Calculated properties

cubic Mg₂Si, (311) surface, 22.9 Å film
functional: HSE06
computed smallest direct gap: 0.457 eV
measured: bulk Mg2Si (Fm-3m): smallest direct gap 2.17 eV

LiLuS₂ (space group #166)
functional: r2SCAN
arithmetic mean of the Voigt and Reuss shear moduli: 35.28 GPa
isotropic Young's modulus in the Voigt–Reuss–Hill (VRH) scheme: 86.98 GPa
elastic tensor component C11: 131.0 GPa
elastic tensor component C12: 31.98 GPa
elastic tensor component C13: 22.14 GPa
elastic tensor component C33: 85.98 GPa